Q: What does HSE06 with spin–orbit coupling give for the interface of AlAs with In0.125Ga0.875As, pseudomorphic on AlAs(001)?
A: The ΔE_c (second layer relative to the first layer) is -0.283 eV, the ΔE_v (first layer relative to the second layer) is -0.630 eV, the calculated band gap E_g of the first layer is 1.992 eV and the calculated band gap E_g of the second layer is 1.079 eV.

Task: estimate the a dielectric-dependent hybrid with spin–orbit coupling result for β-AlIn0.5Ga0.5O3/β-Al1.5In0.5O3 on β-AlIn0.5Ga0.5O3(010).
Answer: ΔE_c (second layer relative to the first layer) 0.728 eV, calculated band gap E_g of the first layer 5.136 eV and calculated band gap E_g of the second layer 6.024 eV

Q: What does HSE06 with spin–orbit coupling give for Si0.625Ge0.375/Si on Si(001)?
A: The ΔE_c (second layer relative to the first layer) is -0.125 eV, the ΔE_v (first layer relative to the second layer) is 0.392 eV, the calculated band gap E_g of the first layer is 0.856 eV and the calculated band gap E_g of the second layer is 1.123 eV.

Task: estimate the HSE06 with spin–orbit coupling result for the interface of GaAs0.0625P0.9375 with AlP, pseudomorphic on AlP(001).
Answer: ΔE_c (second layer relative to the first layer) -0.564 eV, ΔE_v (first layer relative to the second layer) 0.665 eV, calculated band gap E_g of the first layer 2.148 eV and calculated band gap E_g of the second layer 2.250 eV